Calculated properties

According to r2SCAN+D3(BJ)-ATM, monoclinic Mo3TiS4Se2Te2 [Cm] (remark: doubtful: it includes the strain energy of another functional's geometry) has an energy of mixing from Mo2S2SeTe and Ti2S2SeTe in the Pm structure of 37.99 meV/atom.